{"compound": "I6 Mg1 Zr2", "space_group": "P-3m1", "method": "r²SCAN+rVV10", "relative mass loss Δm/m0 for the first I removal step [%]": 52.4}
{"compound": "Ca1 Cs2 I6 Sc1", "space_group": "P6_3/mmc", "method": "r²SCAN+rVV10", "relative mass loss Δm/m0 for the first I removal step [%]": 22.8}
{"compound": "Ca1 I4 Th1", "space_group": "P3m1", "method": "r²SCAN+rVV10", "relative mass loss Δm/m0 for the first I removal step [%]": 32.6}
{"compound": "Ca3PtI4", "space_group": "P-3m1", "method": "r²SCAN+rVV10", "relative mass loss Δm/m0 for the first I removal step [%]": 15.4}
{"compound": "Cs1 I3 Sc1", "space_group": "P6_3/mmc", "method": "r²SCAN+rVV10", "relative mass loss Δm/m0 for the first I removal step [%]": 45.4}
{"compound": "Bi1 I4 Tl1", "space_group": "P2/c", "method": "r²SCAN+rVV10", "relative mass loss Δm/m0 for the first I removal step [%]": 27.6}
{"compound": "Cs5SeI3", "space_group": "P4/mmm", "method": "r²SCAN+rVV10", "relative mass loss Δm/m0 for the first I removal step [%]": 33.9}